First-principles data

According to r2SCAN on r2SCAN+rVV10 geometries, a surface O atom (bonded to 2 Ti; 0.9 Å below the surface's top heavy atom; one of 6 alike) of hydroxylated anatase TiO₂(001) slab with 4.7 terminally bound OH per nm² of surface (remark: the real surface's full reconstruction is left out) has a net Bader charge of the oxygen atom in the ground state of -1.07 e, a QTAIM charge of O in the presence of the core hole, including the hole's charge of -0.68 e and a CLS_max − CLS_min for O 1s over like atoms (initial state) of 0.28 eV. According to harmonic transition-state theory on RPBE//rev-vdW-DF2, the reaction Rh(acac)(cod)* → Rh(cyclo[CH2CH2CHCHCH2CHCHCH])(acac)* + H* on Rh(111) precovered with 5.7 NH per nm² (1.57 nm² cell, acac: acetylacetonate, cod: 1,5-cyclooctadiene) (remark: may be too fast, as any rise to the separated fragments isn't counted) has a log10 of the reactive sticking coefficient at 300 °C, neglecting site blocking by the layer of -43.4. According to DD-PBE0 on HSE06 geometries, the point defect Co_Hf in m-HfO₂ (charge +1, spin 1, about C1 symmetry, nucleus: O with 1 Co at 1.89 Å and 3 Hf at 2.18 to 2.30 Å, 1.89 Å from the atom with the most spin) (remark: a lower, rearranged state exists; the ground state is unsure) has an isotropic hyperfine interaction with the oxygen-17 nucleus of 3.87 MHz, an electron–nuclear dipolar coupling constant T for ¹⁷O (A∥ = A_iso + 2T) of 5.94 MHz, a ¹⁷O nuclear quadrupole coupling e²Qq/h of -6.76 MHz and a net spin within the atom's Voronoi cell of -0.071 electrons. At the r2SCAN+rVV10//rev-vdW-DF2 level, the reaction BO* → B* + O* on Al/Co-terminated CoAl(110) (remark: the same calculation in rev-vdW-DF2 missed its lab check; the slab's lower magnetic state isn't used) shows a forward barrier Ea,fwd, referenced to the adsorbed reactant of 1.49 eV. At the RPBE ΔSCF on r2SCAN+rVV10 geometries level, a Cl atom (bonded to 3 Co of the surface) of reacted ClF3 (split into Cl (on Co) and 3 × F (on Co)) on bare Co(0001) slab (adsorption density 1.19 nm⁻²) (remark: not checked against measurements; other products may be lower) shows a XPS chemical shift of Cl 2p3/2 vs. Cl bonded to 3 F in ClF₃(g) (adsorbate-free surface work function added) of -9.09 eV. According to r2SCAN+rVV10, the band of the Ge-Si stretch of Si bonded to three Cl and Ge (mixed with the skeletal bend at Si bonded to three Cl and Ge; symmetric Si-Cl stretch of Cl bonded to Si; one mode per cell) at the reacting site after the step SiCl2(g) + Cl* → SiCl3* (at a surface Ge atom next to Si) on Cl-terminated Si(001)-(2×1) (in-plane cell area of 2.4 nm²) (remark: the product may have lower forms) has a harmonic frequency of 324 cm⁻¹. At the HSE06 level, the point defect Nᵢ in AlN (charge -2, spin 1/2, about Cs symmetry, nucleus: N with 3 Al at 1.77 to 1.92 Å, part of the defect, 2.08 Å from the atom with the most spin) (remark: this charge is never the stable one) shows a p-orbital spin population in the atom's PAW sphere of 0.261 electrons. At the scalar-relativistic r2SCAN level, a free pair of neutral sodium and ruthenium atoms (lowest-lying state found, taken as positive with the positive pole at Ru) shows a μ at 1.1 Å separation of -2.48 D, a μ at 1.2 Å separation of -2.70 D, a μ at 1.3 Å separation of -2.52 D, a μ at 1.4 Å separation of -2.44 D, a μ at 1.5 Å separation of -2.38 D and a μ at 1.6 Å separation of -2.32 D. At the r2SCAN+rVV10 level, a 5-atom In cluster on Ru(0001), with a full layer of H in fcc hollows (lowest flat-lying form) shows a shortest In-In distance in the cluster of 3.19 Å, a d_min to surface H of 2.20 Å, a cluster charge by Bader (QTAIM) partitioning of 1.83 e, a sum of the Hirshfeld spin moments of the cluster atoms of 0.0 μ_B and an adhesion energy of the cluster to the support, without cluster relaxation energy (positive = attractive) of 6.82 eV. At the rev-vdW-DF2//r2SCAN+rVV10 level, In(NMe2)3 adsorbed on bare amorphous InGaZnO4 (coverage 0.86 per nm², intact) (remark: not checked against measurements; one small patch, and a learned potential made the glass; counts from the monomer, though the vapour can be largely dimers) shows a ΔE_ads (negative means binding) of -3.92 eV. At the CCSD(T)//ωB97X-D3(BJ) level, the gas-phase ion-pair process e⁻ + Ir(NH₂)₃ → Ir(NH₂)₂⁺ + NH₂⁻ + e⁻ (remark: not checked against measurements; a ground state's spin is unsure) shows a thermochemical threshold at 0 K of 10.72 eV. According to transition-state theory with Eckart tunneling on r2SCAN-D4//ωB97X-D3(BJ), the gas-phase protolysis Ru(C2H5)Cp(CO)2 + CH3CH(CH3)OH → Ru(CH3CH(CH3)O)Cp(CO)2 + C2H6 (remark: the same calculation in ωB97M-V missed its lab check on rates) has a base-10 logarithm of the limiting high-pressure rate constant k∞ in cm³ molecule⁻¹ s⁻¹ at 100 °C of -41.1, a base-10 logarithm of the limiting high-pressure rate constant k∞ in cm³ molecule⁻¹ s⁻¹ at 200 °C of -35.9, a base-10 logarithm of the limiting high-pressure rate constant k∞ in cm³ molecule⁻¹ s⁻¹ at 300 °C of -32.4 and a base-10 logarithm of the limiting high-pressure rate constant k∞ in cm³ molecule⁻¹ s⁻¹ at 400 °C of -29.9. According to transition-state theory on r2SCAN+rVV10, the reaction [C4H12NSi]* + Mo(C6H6)2 → [C4H12NSi]Mo(C6H6)* + C6H6 at a full inhibitor layer of bis(dimethylamino)dimethylsilane (bound by SiMe2(NMe2)2 + H* → SiC4H12N* + C2H7N; 1.8 per nm²) on amorphous Al2O3 with 7.2 OH per nm² (1.11 nm² cell, gas at 10 Pa) (remark: not checked against measurements; a structure isn't fully relaxed; from a constrained structure, not a true saddle; one patch of a glass that a learned potential made; the slab has a lower form; the true top may be higher; with estimated vibrations) has a decadic logarithm of the reaction probability per incident molecule at 250 °C of -20.7. At the RPBE level, the point defect Rh_Co in CoSi₂ (space group Fm3̄m) (remark: not checked against measurements) shows a relative formation energy of Rh (most stable site = 0) under extreme Co-rich conditions, at which a native defect forms at no energy cost of 0.00 eV, a relative formation energy of Rh (most stable site = 0) under extreme Si-rich conditions, at which a native defect forms at no energy cost of 0.00 eV and an E_f − E_f,min for Rh sites at mid-range chemical potentials of 0.00 eV. At the r2SCAN+rVV10 level, one N2 molecule in hydrogenated amorphous carbon with 36 atomic percent hydrogen (simulated as C₉₆H₅₄) (TS for passage through one cell's bottleneck, a ring of 21 C, centre 1.34 Å from the closest atom of the undisturbed matrix, closest approach of guest N to host H 2.03 Å) (remark: the glass is a bond-switching model; for the intact gas, which may also react with the glass) shows a harmonic wavenumber ν̃ of the highest-frequency guest mode in a rigid glass matrix of 2450 cm⁻¹, a 2nd highest harmonic vibrational wavenumber of the guest in the rigid glass of 310 cm⁻¹, a 3rd highest guest harmonic frequency in the frozen-host approximation of 260 cm⁻¹, a 4th highest harmonic normal-mode frequency of the gas species with the glass network fixed of 170 cm⁻¹ and a 5th highest harmonic normal-mode frequency of the gas species with the glass network fixed of 160 cm⁻¹. At the HSE06 level, Cu on Ga's site in zinc-blende GaAs (space group F-43m) (in its lowest form at each charge) shows a minimum principal component of the elastic dipole tensor for q = 0 (positive = expansive) of -4.2 eV, a P2 (q = 0), elastic dipole tensor eigenvalue with P1 ≤ P2 ≤ P3 (positive for expansion) of -4.2 eV and a highest principal component of the elastic dipole tensor, P_max (charge state 0, positive for expansion of the host) of 2.4 eV.